amorphous InGaZnO4 with a low mass density of 5.24 g cm⁻³, O atom (bonded to 3 In and 1 Zn; 3.53 Å from the defect) at interstitial H (charge +1; as a hydroxyl; nearest metals Zn at 2.4 Å, Zn at 2.4 Å, Zn at 2.7 Å, In at 2.8 Å and Ga at 2.9 Å) | r2SCAN meta-GGA (remark: not checked against measurements; a learned potential made the glass; includes a lasting rearrangement of the glass; without the cell's charged background, about 0.2 eV higher per unit of positive charge; with the core hole its sign may differ) | initial-state ΔBE(O 1s) vs. the O mean in the defect-free film: 0.17 eV | O 1s binding energy shift in the initial-state approximation, relative to the same atom without the defect: 0.10 eV
monoclinic ZrO2 (P21/c), Ge on Zr's site next to N on O's site, charge 0, spin 1/2, on the O site with 3 Zr at a mean 2.09 Å, about C1 symmetry, nucleus: Zr with 6 O at 2.05 to 2.31 Å and 1 N at 2.25 Å, 2.25 Å from the atom with the most spin | HSE06 hybrid DFT (remark: this charge is never the stable one; the isotropic part is numerically unsure by about 3 MHz; the isotropic part lacks core polarization) | smallest-magnitude principal value of the ⁹¹Zr hyperfine tensor: 13.0 MHz | zirconium-91 principal hyperfine coupling (intermediate in magnitude): 13.7 MHz | largest-magnitude principal value of the ⁹¹Zr hyperfine tensor: 15.6 MHz
bare Ag(111) following hydrogen adsorption, 10.4 × 10¹⁴ cm⁻² H added, removal of one surface atom as AgH(g), simulation cell with a 0.86 nm² cross-section parallel to the surface | rev-vdW-DF2//r2SCAN+rVV10 (remark: not checked against measurements; an upper bound) | ΔE_removal at the most favorable site found, with any ligands drawn from the surface: 2.94 eV
Y on Hf's site in a stack of monoclinic HfO2(010) between TiN(001) electrodes with 7.5 more O per nm², 3.1 Å from the electrode's outer plane at interface 1, in the monoclinic HfO2, at a site bonded to 7 O, 9.4×10¹³ per cm² | DFT (PBEsol) (remark: one site in one model; includes a wider rearrangement of the stack; only its sign was checked against measurements) | ΔSBH for electrons (positive = increase in effective work function): 0.12 eV